Computed values

AM05 predicts that Nb3Mo2 (I4/mmm) has a near-Fermi-level density of states (DOS, window half-width ≈ 0.4 eV) of 0.840 states/eV per atom. DFT-LDA predicts that Ca4Ru4B3C (I4mm) has a near-Fermi-level density of states (DOS, window half-width ≈ 0.4 eV) of 0.543 states/eV per atom. GGA-PBEsol predicts that a Nb-on-Zr substitution (15-fold site) in Zr3IrN (Cmcm) (1/18 substitution) has a near-Fermi-level density of states (DOS, window half-width ≈ 0.4 eV) of 0.605 states/eV per atom. SCAN predicts that Pd2SbTe3 (P-3) has a near-Fermi-level density of states (DOS, window half-width ≈ 0.4 eV) of 0.450 states/eV per atom. HSE predicts that MgY4AuZn2 (R-3m) has a near-Fermi-level density of states (DOS, window half-width ≈ 0.4 eV) of 0.569 states/eV per atom. vdW-DF3-opt1 gives Zr5Si3N (P6_3/mcm) a near-Fermi-level density of states (DOS, window half-width ≈ 0.4 eV) of 0.454 states/eV per atom. r2SCAN+SOC gives a neutral Ga vacancy in MgLaGa2Al (I-4m2) (supercell of 25 atoms) a near-Fermi-level density of states (DOS, window half-width ≈ 0.4 eV) of 0.341 states/eV per atom. HSE predicts that a neutral Se-on-S antisite in ordered Hf2Se0.5S0.5 (P-6m2) (supercell of 24 atoms) has a near-Fermi-level density of states (DOS, window half-width ≈ 0.4 eV) of 0.360 states/eV per atom. SOGGA11 gives a P-on-N substitution in Hf6NO (R-3) (1/4 substitution) a near-Fermi-level density of states (DOS, window half-width ≈ 0.4 eV) of 0.491 states/eV per atom. HSE gives a neutral Sb vacancy in Zr4GaSb (P4/mcc) (supercell of 24 atoms) a near-Fermi-level density of states (DOS, window half-width ≈ 0.4 eV) of 0.599 states/eV per atom. r2SCAN+SOC predicts that a Na-on-La substitution in T′-La2CuO4 (I4/mmm) (1/10 substitution) has a near-Fermi-level density of states (DOS, window half-width ≈ 0.4 eV) of 0.628 states/eV per atom. optB88-vdW gives a neutral Mo vacancy (site 3 of 4) in TaMo3 (P4/mmm) (32-atom cell) a near-Fermi-level density of states (DOS, window half-width ≈ 0.4 eV) of 0.708 states/eV per atom. HSE12 predicts that SrZn2 (P63/mmc) has a near-Fermi-level density of states (DOS, window half-width ≈ 0.4 eV) of 0.397 states/eV per atom. SCAN+rVV10 predicts that a neutral Rh vacancy in CaMg2Rh (Pnma) (32-atom cell) has a near-Fermi-level density of states (DOS, window half-width ≈ 0.4 eV) of 0.488 states/eV per atom. MGGAC predicts that La2Ir2Pt4Zn (C2/m) has a near-Fermi-level density of states (DOS, window half-width ≈ 0.4 eV) of 0.675 states/eV per atom. GGA-PBEsol gives a neutral Ga vacancy (site 2 of 5) in Sr2MgGa7 (P-4m2) (supercell of 30 atoms) (remark: doubtful: it relaxed to a cell whose proportions differ from the given one's by over 8%) a near-Fermi-level density of states (DOS, window half-width ≈ 0.4 eV) of 0.308 states/eV per atom. r²SCAN predicts that a H-on-O substitution (6-fold site) in SrCu2O3 (Cmmm) (1/18 substitution) has a near-Fermi-level density of states (DOS, window half-width ≈ 0.4 eV) of 0.294 states/eV per atom. GGA-PBEsol gives a S-on-Te substitution (next to 3 Cr and 1 Mn) in Cr3Mn3Te8 (R-3m) (1/16 substitution) a near-Fermi-level density of states (DOS, window half-width ≈ 0.4 eV) of 0.717 states/eV per atom, a spin polarisation near the Fermi level of -28.01 %, a total magnetization of the cell of 44.28 μ_B and a largest local magnetic moment (spin contribution) of 4.052 μ_B. r²SCAN predicts that HfNi2Si2 (P4/nmm) has a near-Fermi-level density of states (DOS, window half-width ≈ 0.4 eV) of 0.424 states/eV per atom. MS-B86bl gives La4PdPt3P2As2O4 (Fmm2) a near-Fermi-level density of states (DOS, window half-width ≈ 0.4 eV) of 0.377 states/eV per atom. r2SCAN+D3(BJ)-ATM predicts that Sc3NbPd12 (P4/mmm) has a near-Fermi-level density of states (DOS, window half-width ≈ 0.4 eV) of 0.385 states/eV per atom. GGA-PBEsol gives a neutral Ag vacancy in La2ScAg (P4mm) (32-atom cell) a near-Fermi-level density of states (DOS, window half-width ≈ 0.4 eV) of 1.371 states/eV per atom. SG4 gives Hg substituting for Au in Pd2AuZn (P4/mmm) (1 in 8) a near-Fermi-level density of states (DOS, window half-width ≈ 0.4 eV) of 0.276 states/eV per atom. r2SCAN+rVV10 predicts that a neutral interstitial H atom in SrY3Zn4 (P4/mmm) (supercell of 32 atoms) has a near-Fermi-level density of states (DOS, window half-width ≈ 0.4 eV) of 0.670 states/eV per atom.